Simulation summary

Within ωB97M-V//ωB97X-D3(BJ), the metathesis reaction InHF$_2$ + SiH$_4$ → InH$_2$F + SiH$_3$F in the gas phase (remark: not checked against measurements) is found to have a singlet TS enthalpy relative to isolated reactants (T = 298 K) of 0.4 kJ/mol.
the reactant complex of the gas-phase abstraction Co(EtCp)2 + H → Co(cyclo[C(CHCH3)CHCHCHCH])(EtCp) + H2 (triplet) was studied in ωB97M-V//ωB97X-D3(BJ) (remark: not checked against measurements), where its H$_{rel}$ (298 K, separated reactants as zero) equals -91.8 kJ/mol.